Computed values

G0W0@HSE06 with spin-orbit coupling predicts that AuAt [F$\bar{4}$3m] (start: HSE06) has a G0W0 class margin of 1.29 eV and an E$_{inv}$ (G0W0, negative for inverted bands) of -1.29 eV. G0W0@HSE06 with spin-orbit coupling predicts that GeS [C2/m] (start: HSE06) has a G0W0 class margin of 0.60 eV and an E$_{inv}$ (G0W0, negative for inverted bands) of 0.60 eV. G0W0's levels and their symmetry (from r2SCAN, with HSE06's spin-orbit coupling) predicts that Hg$_2$TeS [I$\bar{4}$2d] (start: r²SCAN) has a G0W0 class margin of 0.16 eV and an E$_{inv}$ (G0W0, negative for inverted bands) of -0.36 eV. G0W0@HSE06 with spin-orbit coupling gives NiPb$_4$S$_4$ [P$\bar{4}$3m] (start: HSE06) a G0W0 class margin of 0.55 eV and an E$_{inv}$ (G0W0, negative for inverted bands) of 0.55 eV.